Computed values

With DFT (LDA), we obtain for a (010)-oriented orthorhombic ordered Mg₀.₅Cd₀.₅S surface (Pmc2₁, orthorhombic) (14.1 Å film) an electron affinity of 4.48 eV.
Calculations on tetragonal InCuMg₂S₄ (I-42m, tetragonal) with r2SCAN+D4 (remark: doubtful) yield a hole mass (harmonic mean over directions) of 0.895 m_e.
With r2SCAN+D3(BJ)-ATM, we obtain for the V_Sb⁰ defect in tetragonal In₄PAsSb₂ (I-42m, tetragonal) (32-atom cell, from the pure elements) (remark: doubtful) a defect formation energy of 2.53 eV.
Calculations on Zn substituting for Cu in RbK3Cu2As2 (Pm) (1 in 8) with DFT (r2SCAN) (remark: doubtful) yield a net spin moment of the cell of 0.000 μB and a largest spin moment on one atom of 0.000 μB.
With r2SCAN+rVV10, we obtain for a (100)-oriented orthorhombic RhTa surface (Pmma, orthorhombic) (13.6 Å film) a density of states within about 0.2 eV of the Fermi level of 0.622 states/eV per atom.
With PET-OMAD-S (machine-learned potential), we obtain for ZrSeS (Imma) an energy of formation of -1.46 eV/atom.
Calculations on the (100) surface of Y2Ni2Cu3 (C2/m) (13.2 Å film) with hybrid DFT (HSE06) yield a work function of 3.06 eV.
With optB88-vdW, we obtain for orthorhombic rubidium hydrosulfide (RbHS) (Cmcm, orthorhombic) a calculated widest gap near the Fermi level of 3.055 eV and a calculated gap between filled and empty levels of 3.055 eV.
With DFT (PBEsol), we obtain for the Fe_Cr defect in tetragonal Ni₂RhCr (P4/mmm, tetragonal) (1 in 8) a lattice constant a of 3.563 Å, a lattice constant c of 3.621 Å, a mean distance from the doped site to its 12 nearest neighbours of 2.541 Å and a change in volume per atom of -0.138 %.
With SOGGA11, we obtain for the Pt_Pd defect (site 1 of 3) in orthorhombic AlGa₃Pd₄La₂ (C222, orthorhombic) (1 in 12) (remark: doubtful: it includes the strain energy of another functional's geometry) a substitution energy of -0.44 eV.
Calculations on tetragonal Ir₂UGe₂ (I4/mmm, tetragonal) with DFT (PBEsol) (remark: not the ground state) yield a density of states within about 0.4 eV of the Fermi level of 1.545 states/eV per atom, a spin polarisation near the Fermi level of 65.34 % and a largest spin moment on one atom of 1.959 μB.
Calculations on orthorhombic Ga₃Al₅Cd₆Pt₂Sr₄ (Fmm2, orthorhombic) with hybrid DFT (HSE06) (remark: doubtful) yield an energy of mixing from Sr2PtCd3Ga4 and Sr2PtCd3Al4 in the P-4m2 structure of -6.678 meV/atom.
With MACE-MPA-0 (machine-learned potential), we obtain for a (010)-oriented orthorhombic NiPd₂Te₂ surface (Ibam, orthorhombic) (11.3 Å film) a surface energy of 0.18 J/m2.
Calculations on the Li_Mg defect (next to 2 Ag, 9 Mg and 3 Rh) in monoclinic AgRhMg₃ (C2/c, monoclinic) (1 in 18) with rev-vdW-DF2 (remark: doubtful: it includes the strain energy of another functional's geometry) yield a substitution energy of -0.03 eV.
Calculations on the Rb_Au⁰ defect in orthorhombic AuKRbP (Ama2, orthorhombic) (32-atom cell, from the pure elements) with DFT (PBEsol) yield a defect formation energy of 2.13 eV.
With PET-OMAD-S (machine-learned potential), we obtain for monoclinic ZnPt₄Ir₂La₂ (C2/m, monoclinic) a volume of 18.4 Å³/atom.
With r2SCAN+D3(BJ), we obtain for CsSrF3 (R-3c) a calculated widest gap near the Fermi level of 7.324 eV and a calculated gap between filled and empty levels of 7.324 eV.
With hybrid DFT (HSE06), we obtain for ZnCd3SSeTe2 (Pm) a calculated band gap of 1.39 eV.
With MACE-MPA-0 (machine-learned potential), we obtain for orthorhombic Ge₂SnSiO₈ (Imm2, orthorhombic) an elastic Debye temperature of 702.0 K.
Calculations on monoclinic ScLaH₂I₄ (C2/m, monoclinic) with rVV10 yield an energy of formation of -1.39 eV/atom.
With r2SCAN+D3(BJ), we obtain for tetragonal Ir₃Si (I4/mcm, tetragonal) a density of states within about 0.4 eV of the Fermi level of 0.526 states/eV per atom.
Calculations on a (10-10)-oriented hexagonal GaTi₂N surface (P6₃/mmc, hexagonal) (7.7 Å film) with hybrid DFT (HSE06) yield a calculated band gap of 0.00 eV.
With v2-sregTM, we obtain for hexagonal ordered Sn₀.₅Ge₀.₂₅Si₀.₂₅ (P6₃mc, hexagonal) a density of states within about 0.4 eV of the Fermi level of 0.213 states/eV per atom.
With r2SCAN+SOC, we obtain for a (110)-oriented tetragonal Ir₅TiSc₄ surface (P4/mmm, tetragonal) (8.7 Å film) a density of states within about 0.2 eV of the Fermi level of 0.682 states/eV per atom.
With DFT (PBEsol), we obtain for tetragonal Cu₂NiPd₃ (P4/mmm, tetragonal) an elastic constant C13 of 189.6 GPa, an elastic constant C33 of 194.2 GPa, an elastic constant C44 of 123.1 GPa, a largest spin moment on one atom of 0.874 μB and a Poisson's ratio (Hill average) of 0.396.
With r2SCAN+rVV10, we obtain for the Mo_Ti defect in 1T-titanium diselenide (P-3m1, trigonal) (1 in 9) a density of states within about 0.4 eV of the Fermi level of 0.287 states/eV per atom, a spin polarisation near the Fermi level of 23.10 %, a net spin moment of the cell of 2.252 μB and a largest spin moment on one atom of 1.583 μB.
With DFT (r2SCAN), we obtain for a (100)-oriented monoclinic Mo₈W₂Ta surface (C2/m, monoclinic) (11.2 Å film) a work function of 3.90 eV.
With HSEsol, we obtain for a (110)-oriented monoclinic Mo₂Nb₂CN₃ surface (P2/m, monoclinic) (10.2 Å film) a calculated band gap of 0.00 eV.
With DFT (r2SCAN), we obtain for Cd substituting for Al in Fe3Co4Al (P4/mmm) (1 in 4) a lattice constant a of 4.025 Å, a lattice constant c of 5.727 Å, a mean distance from the doped site to its 8 nearest neighbours of 2.558 Å and a change in volume per atom of 1.423 %.
Calculations on a (100)-oriented orthorhombic ZnCdSSe surface (Pmn2₁, orthorhombic) (4.0 Å film) with hybrid DFT (HSE06) yield a surface energy of 0.28 J/m2.
With PET-MAD-S 1.6 (machine-learned potential), we obtain for tetragonal BiCa₄Te₂I (I4/mmm, tetragonal) (remark: without LO-TO splitting) a top optical phonon of 176 cm-1.
Calculations on orthorhombic PtTaSi (Pnma, orthorhombic) with DFT (r2SCAN) yield a density of states within about 0.4 eV of the Fermi level of 0.484 states/eV per atom.